Al-O bond breaking by F⁻(aq) in Al2O3 modeled as an AlCl2(H2O)-OAl(OH)2(H2O) cluster, 3 additional explicit waters, etchant concentration 1 mol/L, via initial coordination of the entering group to the metal | r²SCAN-D4/SMD//B3LYP-D4 (remark: this method missed its lab check; the metal has fewer neighbors than in many solids, so may react far more easily than its film; the metal may hold too few waters; ωB97M-V's barriers on metals are below measured ones; forms with a further bridge, which can be much lower, were left out) | Gibbs free energy barrier at 25 °C (largest rise from the reactants or any preceding minimum): 45.1 kJ/mol | log10 of the reaction rate per bond in 1/s from the Eyring equation at 25 °C with 1 M etchant: 4.9
aqueous cleavage of the Si-O bond of Si(OSiH<sub>3</sub>)<sub>3</sub>-OH (a cluster model of SiO<sub>2</sub>) by water (helped by NH<sub>4</sub>⁺), 3 added explicit waters, c(etchant) = 1 mol/L, along the associative path | PBE0-D3(BJ)/SMD//B3LYP-D4 (remark: this method missed its lab check) | Gibbs free energy barrier at 25 °C (largest rise from the reactants or any preceding minimum): 85.6 kJ/mol | log10 of the reaction rate per bond in 1/s from the Eyring equation at 25 °C with 1 M etchant: -2.2
cleavage of the Mo–O bond by aqueous OH⁻ in the MoO<sub>2</sub>(OH)-OMoO<sub>2</sub>OH cluster model of MoO<sub>3</sub>, 6 additional explicit water molecules, 1 M etchant, hydrolysis | r²SCAN-D4/SMD//B3LYP-D4 (remark: this method missed its lab check; the metal has fewer neighbors than in many solids, so may react far more easily than its film; the metal may hold too few waters; ωB97M-V's barriers on metals are below measured ones; forms with a further bridge, which can be much lower, were left out) | Gibbs free energy barrier at 25 °C (largest rise from the reactants or any preceding minimum): 27.7 kJ/mol | log10 of the reaction rate per bond in 1/s from the Eyring equation at 25 °C with 1 M etchant: 7.9
aqueous oxidation of the Ge-Ge bond of Ge(OGeH3)2(GeH3)-GeH3 (a cluster model of germanium under its native oxide) by HO2⁻, 3 additional explicit water molecules, 1 M etchant, stepwise oxidation | r²SCAN-D4/SMD//B3LYP-D4 (remark: this method missed its lab check; ωB97M-V's barriers for Ge and SiGe are far above those from measured etch rates) | Gibbs free energy barrier at 25 °C (largest rise from the reactants or any preceding minimum): 28.5 kJ/mol | log10 of the reaction rate per bond in 1/s from the Eyring equation at 25 °C with 1 M etchant: 7.8
breaking of the Hf-O bond in a cluster model of HfO<sub>2</sub>, HfF<sub>3</sub>-OHf(OH)<sub>3</sub>, on reaction with HF in the aqueous phase, 3 additional explicit waters, etchant concentration 1 mol L⁻¹, via initial coordination of the entering ligand to the metal, not the lowest route located | ωB97M-V/SMD//B3LYP-D4 (remark: this method missed its lab check; the metal has fewer neighbors than in many solids, so may react far more easily than its film; the metal may hold too few waters; ωB97M-V's barriers on metals are below measured ones; forms with a further bridge, which can be much lower, were left out) | Gibbs free energy barrier at 25 °C (largest rise from the reactants or any preceding minimum): 65.6 kJ/mol
breaking of the Ga-As bond in a cluster model of GaAs, GaCl<sub>2</sub>(H<sub>2</sub>O)-AsH<sub>2</sub>, on reaction with HBr in the aqueous phase, explicit solvation by 3 further H2O, 1 mol/L etchant with its constituents already together, a pathway other than the lowest identified, initiated by coordination of the new group to the metal | r²SCAN-D4/SMD//B3LYP-D4 (remark: this method missed its lab check; the metal has fewer neighbors than in many solids, so may react far more easily than its film; the metal may hold too few waters; ωB97M-V's barriers on metals are below measured ones) | Gibbs free energy barrier at 25 °C (largest rise from the reactants or any preceding minimum): 35.0 kJ/mol
Si-O bond of SiF<sub>2</sub>-O in the SiF<sub>2</sub>O(SiH<sub>2</sub>O)<sub>3</sub> ring broken by aqueous H<sub>3</sub>PO<sub>4</sub>, as a cluster model of SiO<sub>2</sub>, 3 added explicit waters, c(etchant) = 1 mol/L, along the associative path | PBE0-D3(BJ)/SMD//B3LYP-D4 (remark: this method missed its lab check) | Gibbs free energy barrier at 25 °C (largest rise from the reactants or any preceding minimum): 59.5 kJ/mol | log10 of the reaction rate per bond in 1/s from the Eyring equation at 25 °C with 1 M etchant: 2.4
Si-H bond cleavage in Si(SiH<sub>3</sub>)<sub>3</sub>-H (Si cluster model) by aqueous F⁻, without additional explicit water molecules, etchant 1 mol L⁻¹, associative route | ωB97M-V/C-PCM//B3LYP-D4 (remark: this method missed its lab check; rough, as its top isn't a saddle; with so few waters the barrier may be far off) | Gibbs free energy barrier at 25 °C (largest rise from the reactants or any preceding minimum): 97.0 kJ/mol | log10 of the reaction rate per bond in 1/s from the Eyring equation at 25 °C with 1 M etchant: -4.2
Si(SiH<sub>3</sub>)F<sub>2</sub>-H + F⁻ + NH<sub>4</sub>⁺ (aq), Si-H bond cleavage (Si cluster), microsolvated by 3 additional H2O, c(preassociated etchant) = 1 mol/L, associative path | PBE0-D3(BJ)/SMD//B3LYP-D4 (remark: this method missed its lab check) | Gibbs free energy of activation ΔG‡ at 25 °C for the greatest climb from the reactants or any previously reached minimum (whether or not on the path): 81.7 kJ/mol | log10(k<sub>Eyring</sub>/s⁻¹) per bond at 25 °C with 1 mol/L pre-associated etchant: -1.5
H<sub>3</sub>PO<sub>4</sub>-assisted aqueous Si–N bond hydrolysis at SiF<sub>2</sub>-NH in the cyclic silicon nitride cluster model SiF<sub>2</sub>NH(SiH<sub>2</sub>NH)<sub>3</sub>, 3 added explicit waters, c(etchant) = 1 mol/L, along the associative path | LC-ωPBE-D3(BJ)/SMD//B3LYP-D4 (remark: this method missed its lab check; ωB97M-V's Si-N barriers are far below those from measured etch rates) | Gibbs free energy barrier at 25 °C (largest rise from the reactants or any preceding minimum): 79.0 kJ/mol | log10 of the reaction rate per bond in 1/s from the Eyring equation at 25 °C with 1 M etchant: -1.0
wet-chemical oxidation of the Si-C bond in a SiOCH low-k dielectric (Si(OH)<sub>2</sub>F-CH<sub>3</sub> cluster) by aqueous H<sub>2</sub>O<sub>2</sub>, pathway other than the lowest located, oxidation via two or more elementary steps, 3 additional waters treated explicitly, 1 molar etchant | PBE0-D3(BJ)/SMD//B3LYP-D4 (remark: this method missed its lab check) | Gibbs free energy barrier at 25 °C (largest rise from the reactants or any preceding minimum): 145.5 kJ/mol
aqueous-phase hydrolysis of the Ge-Si linkage by water in the GeH<sub>2</sub>(SiH<sub>3</sub>)-SiH<sub>3</sub> cluster representing SiGe, pure water, 6 explicit water molecules added, direct adduct-free alternative to the lowest pathway identified | ωB97M-V/SMD//B3LYP-D4 (remark: this method missed its lab check; rough, as a constrained structure stands in for a saddle; ωB97M-V's barriers for Ge and SiGe are far above those from measured etch rates) | Gibbs free energy barrier at 25 °C (largest rise from the reactants or any preceding minimum): 192.2 kJ/mol
aqueous oxidation of the Si-P bond of SiH2(OH)-PH2 (a cluster model of phosphorus-doped silicon) by peracetic acid with HF, microsolvated by 3 additional waters, 1 M etchant with its components preassociated, oxidation via a stepwise route | ωB97M-V/C-PCM//B3LYP-D4 (remark: this method missed its lab check; a lower path may exist) | Gibbs free energy barrier at 25 °C (largest rise from the reactants or any preceding minimum): 95.8 kJ/mol | log10(k<sub>Eyring</sub>/s⁻¹) per bond at 25 °C with 1 mol/L pre-associated etchant: -4.0
the aqueous cleavage of the Si-O bond of Si(OH)3-OH by F⁻, no further explicit waters, etchant at 1 mol/L, associative path | ωB97M-V/SMD//B3LYP-D4 (remark: this method missed its lab check; with so few waters the barrier may be far off) | Gibbs free energy barrier at 25 °C (largest rise from the reactants or any preceding minimum): 62.1 kJ/mol | log10 of the reaction rate per bond in 1/s from the Eyring equation at 25 °C with 1 M etchant: 1.9
aqueous HF plus H<sub>3</sub>PO<sub>4</sub> cleavage of the Si-O bond at Si(OH)<sub>2</sub>-O in the strained SiO<sub>2</sub> ring model Si(OH)<sub>2</sub>O(SiH<sub>2</sub>O)<sub>2</sub>, microsolvated by 3 additional H2O, c(preassociated etchant) = 1 mol/L, associative path | ωB97M-V/SMD//B3LYP-D4 (remark: this method missed its lab check) | Gibbs free energy barrier at 25 °C (largest rise from the reactants or any preceding minimum): 52.4 kJ/mol | log10(k<sub>Eyring</sub>/s⁻¹) per bond at 25 °C with 1 mol/L pre-associated etchant: 3.6
the aqueous cleavage of the Si-Si bond of Si(SiH3)F2-SiH3 (a cluster model of silicon) by OH⁻, 2 further explicit waters, etchant at 1 mol/L, associative path | DLPNO-CCSD(T)/CBS//B3LYP-D4 plus ωB97M-V/SMD solvation (remark: this method missed its lab check) | Gibbs free energy barrier at 25 °C (largest rise from the reactants or any preceding minimum): 40.7 kJ/mol | log10 of the reaction rate per bond in 1/s from the Eyring equation at 25 °C with 1 M etchant: 5.7
NH<sub>3</sub>-facilitated water attack on cluster-modeled SiCN (Si(CH<sub>3</sub>)(NH<sub>2</sub>)<sub>2</sub>-NHSiH<sub>3</sub>) with Si-N bond rupture in an aqueous medium, microsolvated by 3 extra waters, 1 mol/L etchant, associative route, not the most favorable path found | LC-ωPBE-D3(BJ)/SMD//B3LYP-D4 (remark: this method missed its lab check; ωB97M-V's Si-N barriers are far below those from measured etch rates) | Gibbs free energy barrier at 25 °C (largest rise from the reactants or any preceding minimum): 80.6 kJ/mol
aqueous reaction in which H<sub>2</sub>O<sub>2</sub> combined with HCl oxidizes the silicon–silicon bond of SiH(OH)<sub>2</sub>-SiH<sub>3</sub> (a molecular model of silicon), microsolvated by 3 additional waters, 1 M etchant with its components preassociated, oxidation via a stepwise route | LC-ωPBE-D3(BJ)/SMD//B3LYP-D4 (remark: this method missed its lab check) | Gibbs free energy barrier at 25 °C (largest rise from the reactants or any preceding minimum): 111.7 kJ/mol | log10(k<sub>Eyring</sub>/s⁻¹) per bond at 25 °C with 1 mol/L pre-associated etchant: -6.8
Si-H bond scission in SiH<sub>2</sub>(NH<sub>2</sub>)-H by OH⁻ in aqueous solution, as a model of hydrogen-rich nitride or polysilazane, 3 added explicit waters, c(etchant) = 1 mol/L, along the associative path | DLPNO-CCSD(T)/CBS//B3LYP-D4 plus ωB97M-V/SMD solvation (remark: this method missed its lab check) | Gibbs free energy barrier at 25 °C (largest rise from the reactants or any preceding minimum): 49.8 kJ/mol | log10 of the reaction rate per bond in 1/s from the Eyring equation at 25 °C with 1 M etchant: 4.1
GeH<sub>3</sub>-H + H<sub>2</sub>O<sub>2</sub> + F⁻ reaction in water oxidizing the Ge-H bond, +3 explicit H2O, [preassociated etchant] = 1 M, one-step oxidation | LC-ωPBE-D3(BJ)/SMD//B3LYP-D4 (remark: this method missed its lab check; ωB97M-V's barriers for Ge and SiGe are far above those from measured etch rates) | Gibbs free energy barrier at 25 °C (largest rise from the reactants or any preceding minimum): 186.3 kJ/mol | log10(k<sub>Eyring</sub>/s⁻¹) per bond at 25 °C with 1 mol/L pre-associated etchant: -19.8
the aqueous cleavage of the Si-Ge bond of Si(OH)3-Ge(SiH3)3 (a cluster model of SiGe) by HF2⁻, 3 further explicit waters, etchant at 1 mol/L, associative path | ωB97M-V/SMD//B3LYP-D4 (remark: this method missed its lab check; ωB97M-V's barriers for Ge and SiGe are far above those from measured etch rates) | Gibbs free energy barrier at 25 °C (largest rise from the reactants or any preceding minimum): 47.6 kJ/mol | log10 of the reaction rate per bond in 1/s from the Eyring equation at 25 °C with 1 M etchant: 4.5 | log_10 of the per-bond second-order Eyring rate constant (M⁻¹ s⁻¹) at 25 °C in the dilute limit: 4.5
aqueous reaction between the HF<sub>2</sub>⁻ anion and SiH(SiH<sub>3</sub>)(OH)-H (a cluster analogue of silicon) that breaks the Si–H bond, 3 added explicit waters, c(etchant) = 1 mol/L, along the associative path | r²SCAN-D4/SMD//B3LYP-D4 (remark: this method missed its lab check) | Gibbs free energy barrier at 25 °C (largest rise from the reactants or any preceding minimum): 48.1 kJ/mol | log10 of the reaction rate per bond in 1/s from the Eyring equation at 25 °C with 1 M etchant: 4.4
V–O bond cleavage in VO(OH)<sub>2</sub>-OVO(OH)<sub>2</sub> (a cluster model of V<sub>2</sub>O<sub>5</sub>) by F⁻ in aqueous solution, 3 additional explicit waters, etchant concentration 1 mol L⁻¹, via initial coordination of the entering ligand to the metal, not the lowest route located | ωB97M-V/C-PCM//B3LYP-D4 (remark: this method missed its lab check; a structure keeps a stray imaginary mode; the metal has fewer neighbors than in many solids, so may react far more easily than its film; the metal may hold too few waters; ωB97M-V's barriers on metals are below measured ones; forms with a further bridge, which can be much lower, were left out) | Gibbs free energy barrier at 25 °C (largest rise from the reactants or any preceding minimum): 46.4 kJ/mol
the aqueous cleavage of the In-N bond of InF2(H2O)-NHIn(OH)2(H2O) (a cluster model of InN) by H3PO4, 3 further explicit waters, etchant at 1 mol/L, a path on which the metal first binds the new group | LC-ωPBE-D3(BJ)/SMD//B3LYP-D4 (remark: this method missed its lab check; the metal has fewer neighbors than in many solids, so may react far more easily than its film; the metal may hold too few waters; ωB97M-V's barriers on metals are below measured ones; forms with a further bridge, which can be much lower, were left out) | Gibbs free energy of activation ΔG‡ at 25 °C for the greatest climb from the reactants or any previously reached minimum (whether or not on the path): 83.9 kJ/mol | log10 of the reaction rate per bond in 1/s from the Eyring equation at 25 °C with 1 M etchant: -1.9
NH<sub>3</sub>-facilitated water attack on cluster-modeled SiGe (Ge(SiH<sub>3</sub>)<sub>3</sub>-SiH<sub>3</sub>) with Ge-Si bond rupture in an aqueous medium, direct reaction in 1 M etchant without forming an adduct, 3 extra explicit solvent waters | r²SCAN-D4/SMD//B3LYP-D4 (remark: this method missed its lab check; ωB97M-V's barriers for Ge and SiGe are far above those from measured etch rates) | Gibbs free energy barrier at 25 °C (largest rise from the reactants or any preceding minimum): 173.0 kJ/mol | log10 of the reaction rate per bond in 1/s from the Eyring equation at 25 °C with 1 M etchant: -17.5
the aqueous cleavage of the Si-N bond of SiF3-N(SiH3)2 (a cluster model of silicon nitride) by acid hydrolysis with H3O⁺, 2 further explicit waters, etchant at 1 mol/L, associative path | DLPNO-CCSD(T)/CBS//B3LYP-D4 plus ωB97M-V/SMD solvation (remark: this method missed its lab check; ωB97M-V's Si-N barriers are far below those from measured etch rates) | Gibbs free energy barrier at 25 °C (largest rise from the reactants or any preceding minimum): 83.0 kJ/mol | log10 of the reaction rate per bond in 1/s from the Eyring equation at 25 °C with 1 M etchant: -1.7
aqueous-phase scission of the Si-N linkage of the cluster Si(NHSiH<sub>3</sub>)<sub>2</sub>(OH)-NHSiH<sub>3</sub> (model for Si3N4) by HO<sub>2</sub>⁻, keeping the anion's O-O bond unbroken, 3 added explicit waters, c(etchant) = 1 mol/L, along the associative path | ωB97M-V/SMD//B3LYP-D4 (remark: this method missed its lab check; ωB97M-V's Si-N barriers are far below those from measured etch rates) | Gibbs free energy barrier at 25 °C (largest rise from the reactants or any preceding minimum): 54.2 kJ/mol | log10 of the reaction rate per bond in 1/s from the Eyring equation at 25 °C with 1 M etchant: 3.3 | log_10 of the per-bond second-order Eyring rate constant (M⁻¹ s⁻¹) at 25 °C in the dilute limit: 4.6
reaction of HF(aq) with the low-k SiOCH model cluster Si(CH<sub>3</sub>)(OH)<sub>2</sub>-OSiH<sub>3</sub> that cleaves the Si–O bond, 1 extra explicit H2O, 1 M etchant, associative mechanism | r²SCAN-D4/SMD//B3LYP-D4 (remark: this method missed its lab check) | Gibbs free energy barrier at 25 °C (largest rise from the reactants or any preceding minimum): 77.7 kJ/mol | log10 of the reaction rate per bond in 1/s from the Eyring equation at 25 °C with 1 M etchant: -0.8
Si–O scission in Si(OH)<sub>3</sub>-OH by HF<sub>2</sub>⁻(aq), microsolvated by 6 extra waters, 1 mol/L etchant, associative route, not the most favorable path found | LC-ωPBE-D3(BJ)/SMD//B3LYP-D4 (remark: this method missed its lab check) | Gibbs free energy barrier at 25 °C (largest rise from the reactants or any preceding minimum): 60.5 kJ/mol
Si-Si back-bond oxidation of corner SiH-Si on an H-saturated Si10 cluster mimicking a (111) silicon face, by H<sub>2</sub>O<sub>2</sub> and HCl in water, +3 explicit H2O, [preassociated etchant] = 1 M, one-step oxidation | LC-ωPBE-D3(BJ)/SMD//B3LYP-D4 (remark: this method missed its lab check) | Gibbs free energy barrier at 25 °C (largest rise from the reactants or any preceding minimum): 149.9 kJ/mol | log10(k<sub>Eyring</sub>/s⁻¹) per bond at 25 °C with 1 mol/L pre-associated etchant: -13.5
cleavage of the Si–Ge bond by aqueous OH⁻ in the Si(GeH<sub>3</sub>)(OH)<sub>2</sub>-GeH<sub>3</sub> cluster model of SiGe, 6 added explicit waters, c(etchant) = 1 mol/L, along the associative path | PBE0-D3(BJ)/SMD//B3LYP-D4 (remark: this method missed its lab check; ωB97M-V's barriers for Ge and SiGe are far above those from measured etch rates) | Gibbs free energy barrier at 25 °C (largest rise from the reactants or any preceding minimum): 62.8 kJ/mol | log10 of the reaction rate per bond in 1/s from the Eyring equation at 25 °C with 1 M etchant: 1.8
Si nitride Si-N bond cleavage by H<sub>2</sub>F<sub>3</sub>⁻ (Si(OH)<sub>2</sub>F-NHSiH<sub>3</sub> cluster, aqueous phase), microsolvated by 3 extra waters, 1 mol/L etchant, associative route, not the most favorable path found | LC-ωPBE-D3(BJ)/SMD//B3LYP-D4 (remark: this method missed its lab check; ωB97M-V's Si-N barriers are far below those from measured etch rates) | Gibbs free energy barrier at 25 °C (largest rise from the reactants or any preceding minimum): 50.0 kJ/mol